First-principles data

monoclinic zirconium dioxide (P21/c), vacancy–Si defect pair (Va_O–Si_Zr), charge +1, spin 1/2, on the O site with 3 Zr at a mean 2.09 Å, about C1 symmetry, nucleus: Zr with 6 O at 2.03 to 2.29 Å, with the most spin
functional: HSE06
remark: not checked against measurements; this charge is never the stable one
e²qQ/h (⁹¹Zr): -47.1 MHz
quadrupole asymmetry parameter: 0.75

ordered Hf0.5Zr0.5O2 (Pc), W–Al defect pair (W_Hf–Al_Hf), polar orthorhombic phase, Hf and Zr in alternate (001) planes, charge 0, spin 1/2, about C1 symmetry, nucleus: Zr with 7 O at 2.01 to 2.35 Å, 3.46 Å from the atom with the most spin
functional: DD-PBE0 on HSE06 geometries
remark: not checked against measurements
e²qQ/h (⁹¹Zr): -28.2 MHz